First-principles data

Q: What does Boltzmann equation in PET-MAD, on a structure that the potential relaxed and DFT didn't give for ordered Hg₀.₂Zn₀.₈O in C2/c, monoclinic (temperature: 300)?
A: The mean lattice thermal conductivity at 300 K by the Boltzmann equation in a learned potential is 10.19 W/(m K), the lattice thermal conductivity in its best direction at 300 K by the Boltzmann equation in a learned potential is 12.52 W/(m K), the lattice thermal conductivity in its worst direction at 300 K by the Boltzmann equation in a learned potential is 6.41 W/(m K), the ratio of the best direction's lattice thermal conductivity to the worst's at 300 K by the Boltzmann equation in a learned potential is 1.95, the mean lattice thermal conductivity with one isotope of each element at 300 K by the Boltzmann equation in a learned potential is 10.64 W/(m K) and the mean width of the phonons, as a share of their frequency, at 300 K by the Boltzmann equation in a learned potential is 1.0 %.

Q: What does Boltzmann equation in PET-MAD, on a structure that the potential relaxed and DFT didn't give for Ba₂CaInBi₃ in Cmce, orthorhombic (temperature: 300)?
A: The mean lattice thermal conductivity at 300 K by the Boltzmann equation in a learned potential is 0.48 W/(m K), the lattice thermal conductivity in its best direction at 300 K by the Boltzmann equation in a learned potential is 0.57 W/(m K), the lattice thermal conductivity in its worst direction at 300 K by the Boltzmann equation in a learned potential is 0.41 W/(m K), the ratio of the best direction's lattice thermal conductivity to the worst's at 300 K by the Boltzmann equation in a learned potential is 1.41, the mean lattice thermal conductivity with one isotope of each element at 300 K by the Boltzmann equation in a learned potential is 0.48 W/(m K) and the mean width of the phonons, as a share of their frequency, at 300 K by the Boltzmann equation in a learned potential is 4.6 %.

Task: estimate the Boltzmann equation in PET-MAD, on a structure that the potential relaxed and DFT didn't result for ScAlO₃ in R3c, rhombohedral (temperature: 300).
Answer: mean lattice thermal conductivity at 300 K by the Boltzmann equation in a learned potential 14.48 W/(m K), lattice thermal conductivity in its best direction at 300 K by the Boltzmann equation in a learned potential 15.12 W/(m K), lattice thermal conductivity in its worst direction at 300 K by the Boltzmann equation in a learned potential 13.21 W/(m K), ratio of the best direction's lattice thermal conductivity to the worst's at 300 K by the Boltzmann equation in a learned potential 1.14, mean lattice thermal conductivity with one isotope of each element at 300 K by the Boltzmann equation in a learned potential 14.49 W/(m K) and mean width of the phonons, as a share of their frequency, at 300 K by the Boltzmann equation in a learned potential 1.3 %

Task: estimate the Boltzmann equation in PET-MAD, on a structure that the potential relaxed and DFT didn't result for CsCuTeO₃ in C2/m, monoclinic (temperature: 300).
Answer: mean lattice thermal conductivity at 300 K by the Boltzmann equation in a learned potential 0.71 W/(m K), lattice thermal conductivity in its best direction at 300 K by the Boltzmann equation in a learned potential 1.05 W/(m K), lattice thermal conductivity in its worst direction at 300 K by the Boltzmann equation in a learned potential 0.44 W/(m K), ratio of the best direction's lattice thermal conductivity to the worst's at 300 K by the Boltzmann equation in a learned potential 2.37, mean lattice thermal conductivity with one isotope of each element at 300 K by the Boltzmann equation in a learned potential 0.71 W/(m K) and mean width of the phonons, as a share of their frequency, at 300 K by the Boltzmann equation in a learned potential 4.7 %

Q: What does Boltzmann equation in PET-MAD (on a structure that the potential relaxed and DFT didn't) give for LaBiZrO₆ in P312, trigonal (temperature: 300)?
A: The mean lattice thermal conductivity at 300 K by the Boltzmann equation in a learned potential is 5.30 W/(m K), the lattice thermal conductivity in its best direction at 300 K by the Boltzmann equation in a learned potential is 5.70 W/(m K), the lattice thermal conductivity in its worst direction at 300 K by the Boltzmann equation in a learned potential is 4.50 W/(m K), the ratio of the best direction's lattice thermal conductivity to the worst's at 300 K by the Boltzmann equation in a learned potential is 1.26, the mean lattice thermal conductivity with one isotope of each element at 300 K by the Boltzmann equation in a learned potential is 5.40 W/(m K) and the mean width of the phonons, as a share of their frequency, at 300 K by the Boltzmann equation in a learned potential is 1.8 %.

Q: What does Boltzmann equation in PET-MAD, on a structure that the potential relaxed and DFT didn't give for CuGaGe2P4 in P-42m (temperature: 300)?
A: The mean lattice thermal conductivity at 300 K by the Boltzmann equation in a learned potential is 39.81 W/(m K), the lattice thermal conductivity in its best direction at 300 K by the Boltzmann equation in a learned potential is 40.22 W/(m K), the lattice thermal conductivity in its worst direction at 300 K by the Boltzmann equation in a learned potential is 39 W/(m K), the ratio of the best direction's lattice thermal conductivity to the worst's at 300 K by the Boltzmann equation in a learned potential is 1.03, the mean lattice thermal conductivity with one isotope of each element at 300 K by the Boltzmann equation in a learned potential is 42.31 W/(m K) and the mean width of the phonons, as a share of their frequency, at 300 K by the Boltzmann equation in a learned potential is 0.8 %.

Q: What does Boltzmann equation in PET-MAD, on a structure that the potential relaxed and DFT didn't give for BaHg2P2 in P-3m1 (temperature: 300)?
A: The mean lattice thermal conductivity at 300 K by the Boltzmann equation in a learned potential is 1.00 W/(m K), the lattice thermal conductivity in its best direction at 300 K by the Boltzmann equation in a learned potential is 1.18 W/(m K), the lattice thermal conductivity in its worst direction at 300 K by the Boltzmann equation in a learned potential is 0.62 W/(m K), the ratio of the best direction's lattice thermal conductivity to the worst's at 300 K by the Boltzmann equation in a learned potential is 1.92, the mean lattice thermal conductivity with one isotope of each element at 300 K by the Boltzmann equation in a learned potential is 1.00 W/(m K) and the mean width of the phonons, as a share of their frequency, at 300 K by the Boltzmann equation in a learned potential is 7.9 %.

Task: estimate the Boltzmann equation in PET-MAD, on a structure that the potential relaxed and DFT didn't result for CdAs2O6 in P-31m (temperature: 300).
Answer: mean lattice thermal conductivity at 300 K by the Boltzmann equation in a learned potential 12.27 W/(m K), lattice thermal conductivity in its best direction at 300 K by the Boltzmann equation in a learned potential 14.76 W/(m K), lattice thermal conductivity in its worst direction at 300 K by the Boltzmann equation in a learned potential 7.31 W/(m K), ratio of the best direction's lattice thermal conductivity to the worst's at 300 K by the Boltzmann equation in a learned potential 2.02, mean lattice thermal conductivity with one isotope of each element at 300 K by the Boltzmann equation in a learned potential 12.46 W/(m K) and mean width of the phonons, as a share of their frequency, at 300 K by the Boltzmann equation in a learned potential 0.9 %

Q: What does Boltzmann equation in PET-OMAD, on a structure that the potential relaxed and DFT didn't give for BaBi₂S₄ in Pnma, orthorhombic (temperature: 300)?
A: The mean lattice thermal conductivity at 300 K by the Boltzmann equation in a learned potential is 1.30 W/(m K), the lattice thermal conductivity in its best direction at 300 K by the Boltzmann equation in a learned potential is 1.89 W/(m K), the lattice thermal conductivity in its worst direction at 300 K by the Boltzmann equation in a learned potential is 0.82 W/(m K), the ratio of the best direction's lattice thermal conductivity to the worst's at 300 K by the Boltzmann equation in a learned potential is 2.30, the mean lattice thermal conductivity with one isotope of each element at 300 K by the Boltzmann equation in a learned potential is 1.30 W/(m K) and the mean width of the phonons, as a share of their frequency, at 300 K by the Boltzmann equation in a learned potential is 5.6 %.

Task: estimate the Boltzmann equation in PET-MAD, on a structure that the potential relaxed and DFT didn't result for PbSb2O6-type SrSb₂O₆ in P3̄1m, trigonal (temperature: 300).
Answer: mean lattice thermal conductivity at 300 K by the Boltzmann equation in a learned potential 10.51 W/(m K), lattice thermal conductivity in its best direction at 300 K by the Boltzmann equation in a learned potential 13.34 W/(m K), lattice thermal conductivity in its worst direction at 300 K by the Boltzmann equation in a learned potential 4.85 W/(m K), ratio of the best direction's lattice thermal conductivity to the worst's at 300 K by the Boltzmann equation in a learned potential 2.75, mean lattice thermal conductivity with one isotope of each element at 300 K by the Boltzmann equation in a learned potential 10.57 W/(m K) and mean width of the phonons, as a share of their frequency, at 300 K by the Boltzmann equation in a learned potential 0.9 %

Q: What does Boltzmann equation in PET-MAD, on a structure that the potential relaxed and DFT didn't give for Sr4CdSe5 in I4 (temperature: 300)?
A: The mean lattice thermal conductivity at 300 K by the Boltzmann equation in a learned potential is 1.73 W/(m K), the lattice thermal conductivity in its best direction at 300 K by the Boltzmann equation in a learned potential is 1.77 W/(m K), the lattice thermal conductivity in its worst direction at 300 K by the Boltzmann equation in a learned potential is 1.65 W/(m K), the ratio of the best direction's lattice thermal conductivity to the worst's at 300 K by the Boltzmann equation in a learned potential is 1.08, the mean lattice thermal conductivity with one isotope of each element at 300 K by the Boltzmann equation in a learned potential is 1.75 W/(m K) and the mean width of the phonons, as a share of their frequency, at 300 K by the Boltzmann equation in a learned potential is 4.2 %.

Task: estimate the Boltzmann equation in PET-MAD, on a structure that the potential relaxed and DFT didn't result for CsAgHg₃O₄ in P2/c, monoclinic (temperature: 300).
Answer: mean lattice thermal conductivity at 300 K by the Boltzmann equation in a learned potential 0.54 W/(m K), lattice thermal conductivity in its best direction at 300 K by the Boltzmann equation in a learned potential 0.61 W/(m K), lattice thermal conductivity in its worst direction at 300 K by the Boltzmann equation in a learned potential 0.42 W/(m K), ratio of the best direction's lattice thermal conductivity to the worst's at 300 K by the Boltzmann equation in a learned potential 1.44, mean lattice thermal conductivity with one isotope of each element at 300 K by the Boltzmann equation in a learned potential 0.54 W/(m K) and mean width of the phonons, as a share of their frequency, at 300 K by the Boltzmann equation in a learned potential 4.9 %

Q: What does Boltzmann equation in PET-MAD, on a structure that the potential relaxed and DFT didn't give for Ga₂SiAs₂ in Cm, monoclinic (temperature: 300, grain: 50)?
A: The mean lattice thermal conductivity at 300 K by the Boltzmann equation in a learned potential is 24.70 W/(m K), the lattice thermal conductivity in its best direction at 300 K by the Boltzmann equation in a learned potential is 30.52 W/(m K), the lattice thermal conductivity in its worst direction at 300 K by the Boltzmann equation in a learned potential is 20.34 W/(m K), the ratio of the best direction's lattice thermal conductivity to the worst's at 300 K by the Boltzmann equation in a learned potential is 1.50, the mean lattice thermal conductivity with one isotope of each element at 300 K by the Boltzmann equation in a learned potential is 25.15 W/(m K) and the mean width of the phonons, as a share of their frequency, at 300 K by the Boltzmann equation in a learned potential is 0.4 %.

Task: estimate the Boltzmann equation in PET-MAD, on a structure that the potential relaxed and DFT didn't result for LuTaN₂ in R3m, rhombohedral (temperature: 300).
Answer: mean lattice thermal conductivity at 300 K by the Boltzmann equation in a learned potential 72.73 W/(m K), lattice thermal conductivity in its best direction at 300 K by the Boltzmann equation in a learned potential 86.78 W/(m K), lattice thermal conductivity in its worst direction at 300 K by the Boltzmann equation in a learned potential 44.64 W/(m K), ratio of the best direction's lattice thermal conductivity to the worst's at 300 K by the Boltzmann equation in a learned potential 1.94, mean lattice thermal conductivity with one isotope of each element at 300 K by the Boltzmann equation in a learned potential 72.82 W/(m K) and mean width of the phonons, as a share of their frequency, at 300 K by the Boltzmann equation in a learned potential 0.3 %

Task: estimate the Boltzmann equation in PET-OMAD, on a structure that the potential relaxed and DFT didn't result for Cs₂GeSbAs in C2/m, monoclinic (temperature: 300).
Answer: mean lattice thermal conductivity at 300 K by the Boltzmann equation in a learned potential 0.38 W/(m K), lattice thermal conductivity in its best direction at 300 K by the Boltzmann equation in a learned potential 0.60 W/(m K), lattice thermal conductivity in its worst direction at 300 K by the Boltzmann equation in a learned potential 0.25 W/(m K), ratio of the best direction's lattice thermal conductivity to the worst's at 300 K by the Boltzmann equation in a learned potential 2.37, mean lattice thermal conductivity with one isotope of each element at 300 K by the Boltzmann equation in a learned potential 0.38 W/(m K) and mean width of the phonons, as a share of their frequency, at 300 K by the Boltzmann equation in a learned potential 6.5 %

Q: What does Boltzmann equation in PET-MAD, on a structure that the potential relaxed and DFT didn't give for CsAgO in I4/mmm, tetragonal (temperature: 300)?
A: The mean lattice thermal conductivity at 300 K by the Boltzmann equation in a learned potential is 1.00 W/(m K), the lattice thermal conductivity in its best direction at 300 K by the Boltzmann equation in a learned potential is 1.16 W/(m K), the lattice thermal conductivity in its worst direction at 300 K by the Boltzmann equation in a learned potential is 0.93 W/(m K), the ratio of the best direction's lattice thermal conductivity to the worst's at 300 K by the Boltzmann equation in a learned potential is 1.25, the mean lattice thermal conductivity with one isotope of each element at 300 K by the Boltzmann equation in a learned potential is 1.00 W/(m K) and the mean width of the phonons, as a share of their frequency, at 300 K by the Boltzmann equation in a learned potential is 4.5 %.

Task: estimate the Boltzmann equation in PET-MAD, on a structure that the potential relaxed and DFT didn't result for PbB₂S₄ in I422, tetragonal (temperature: 300).
Answer: mean lattice thermal conductivity at 300 K by the Boltzmann equation in a learned potential 5.70 W/(m K), lattice thermal conductivity in its best direction at 300 K by the Boltzmann equation in a learned potential 14.43 W/(m K), lattice thermal conductivity in its worst direction at 300 K by the Boltzmann equation in a learned potential 1.33 W/(m K), ratio of the best direction's lattice thermal conductivity to the worst's at 300 K by the Boltzmann equation in a learned potential 10.87, mean lattice thermal conductivity with one isotope of each element at 300 K by the Boltzmann equation in a learned potential 5.98 W/(m K) and mean width of the phonons, as a share of their frequency, at 300 K by the Boltzmann equation in a learned potential 2.4 %

Task: estimate the Boltzmann equation in PET-MAD, on a structure that the potential relaxed and DFT didn't result for Na₃CuSi₄ in Pmmn, orthorhombic (temperature: 300).
Answer: mean lattice thermal conductivity at 300 K by the Boltzmann equation in a learned potential 1.07 W/(m K), lattice thermal conductivity in its best direction at 300 K by the Boltzmann equation in a learned potential 1.63 W/(m K), lattice thermal conductivity in its worst direction at 300 K by the Boltzmann equation in a learned potential 0.69 W/(m K), ratio of the best direction's lattice thermal conductivity to the worst's at 300 K by the Boltzmann equation in a learned potential 2.35, mean lattice thermal conductivity with one isotope of each element at 300 K by the Boltzmann equation in a learned potential 1.08 W/(m K) and mean width of the phonons, as a share of their frequency, at 300 K by the Boltzmann equation in a learned potential 4.9 %

Task: estimate the Boltzmann equation in PET-OMat (on a structure that the potential relaxed and DFT didn't) result for PbB₂O₃F₂ in P31m, trigonal (temperature: 300).
Answer: mean lattice thermal conductivity at 300 K by the Boltzmann equation in a learned potential 6.30 W/(m K), lattice thermal conductivity in its best direction at 300 K by the Boltzmann equation in a learned potential 7.60 W/(m K), lattice thermal conductivity in its worst direction at 300 K by the Boltzmann equation in a learned potential 3.60 W/(m K), ratio of the best direction's lattice thermal conductivity to the worst's at 300 K by the Boltzmann equation in a learned potential 2.14, mean lattice thermal conductivity with one isotope of each element at 300 K by the Boltzmann equation in a learned potential 6.40 W/(m K) and mean width of the phonons, as a share of their frequency, at 300 K by the Boltzmann equation in a learned potential 1.4 %

Task: estimate the Boltzmann equation in PET-MAD (on a structure that the potential relaxed and DFT didn't) result for K₄CaZnO₄ in I222, orthorhombic (temperature: 300).
Answer: mean lattice thermal conductivity at 300 K by the Boltzmann equation in a learned potential 1.40 W/(m K), lattice thermal conductivity in its best direction at 300 K by the Boltzmann equation in a learned potential 1.70 W/(m K), lattice thermal conductivity in its worst direction at 300 K by the Boltzmann equation in a learned potential 1.10 W/(m K), ratio of the best direction's lattice thermal conductivity to the worst's at 300 K by the Boltzmann equation in a learned potential 1.64, mean lattice thermal conductivity with one isotope of each element at 300 K by the Boltzmann equation in a learned potential 1.40 W/(m K) and mean width of the phonons, as a share of their frequency, at 300 K by the Boltzmann equation in a learned potential 7.8 %

Q: What does Boltzmann equation in PET-OMat, on a structure that the potential relaxed and DFT didn't give for Bi₂UO₆ in P3̄m1, trigonal (temperature: 300)?
A: The mean lattice thermal conductivity at 300 K by the Boltzmann equation in a learned potential is 2.83 W/(m K), the lattice thermal conductivity in its best direction at 300 K by the Boltzmann equation in a learned potential is 2.90 W/(m K), the lattice thermal conductivity in its worst direction at 300 K by the Boltzmann equation in a learned potential is 2.69 W/(m K), the ratio of the best direction's lattice thermal conductivity to the worst's at 300 K by the Boltzmann equation in a learned potential is 1.08, the mean lattice thermal conductivity with one isotope of each element at 300 K by the Boltzmann equation in a learned potential is 2.83 W/(m K) and the mean width of the phonons, as a share of their frequency, at 300 K by the Boltzmann equation in a learned potential is 6.2 %.

Q: What does Boltzmann equation in PET-MAD, on a structure that the potential relaxed and DFT didn't give for La₂ThO₄Te in P4/nmm, tetragonal (temperature: 300)?
A: The mean lattice thermal conductivity at 300 K by the Boltzmann equation in a learned potential is 6.36 W/(m K), the lattice thermal conductivity in its best direction at 300 K by the Boltzmann equation in a learned potential is 8.24 W/(m K), the lattice thermal conductivity in its worst direction at 300 K by the Boltzmann equation in a learned potential is 2.59 W/(m K), the ratio of the best direction's lattice thermal conductivity to the worst's at 300 K by the Boltzmann equation in a learned potential is 3.18, the mean lattice thermal conductivity with one isotope of each element at 300 K by the Boltzmann equation in a learned potential is 6.46 W/(m K) and the mean width of the phonons, as a share of their frequency, at 300 K by the Boltzmann equation in a learned potential is 1.9 %.

Task: estimate the Boltzmann equation in PET-MAD, on a structure that the potential relaxed and DFT didn't result for ZnGa₂TiN₄ in I4̄, tetragonal (temperature: 300).
Answer: mean lattice thermal conductivity at 300 K by the Boltzmann equation in a learned potential 61.40 W/(m K), lattice thermal conductivity in its best direction at 300 K by the Boltzmann equation in a learned potential 62.30 W/(m K), lattice thermal conductivity in its worst direction at 300 K by the Boltzmann equation in a learned potential 59.61 W/(m K), ratio of the best direction's lattice thermal conductivity to the worst's at 300 K by the Boltzmann equation in a learned potential 1.05, mean lattice thermal conductivity with one isotope of each element at 300 K by the Boltzmann equation in a learned potential 65.52 W/(m K) and mean width of the phonons, as a share of their frequency, at 300 K by the Boltzmann equation in a learned potential 0.6 %

Q: What does Boltzmann equation in PET-OMat (on a structure that the potential relaxed and DFT didn't) give for SrNiCo₂O₆ in C2/m, monoclinic (temperature: 300)?
A: The mean lattice thermal conductivity at 300 K by the Boltzmann equation in a learned potential is 7.40 W/(m K), the lattice thermal conductivity in its best direction at 300 K by the Boltzmann equation in a learned potential is 9.50 W/(m K), the lattice thermal conductivity in its worst direction at 300 K by the Boltzmann equation in a learned potential is 4.00 W/(m K), the ratio of the best direction's lattice thermal conductivity to the worst's at 300 K by the Boltzmann equation in a learned potential is 2.37, the mean lattice thermal conductivity with one isotope of each element at 300 K by the Boltzmann equation in a learned potential is 7.50 W/(m K) and the mean width of the phonons, as a share of their frequency, at 300 K by the Boltzmann equation in a learned potential is 1.7 %.